r2SCAN gives an In atom (with a share of the trapped electrons; neighbours O at 2.15, 2.18 and 2.19 Å; nearest metal Ga at 2.77 Å; 1.6 Å from the defect) at an O vacancy (charge 0; the missing O was bonded to 1 In and 1 Ga; nearest metals In at 1.6 Å, Ga at 1.6 Å, In at 3.2 Å, Zn at 3.6 Å and Ga at 3.8 Å) in amorphous InGaZnO4 of low density (4.75 g/cm³) (remark: not checked against measurements; a learned potential made the glass; with the core hole its sign may differ) an initial-state In 1s binding-energy shift (relative to its element's mean in the defect-free film) of 0.66 eV and an initial-state In 1s binding-energy shift (relative to the same atom without the defect) of 0.50 eV.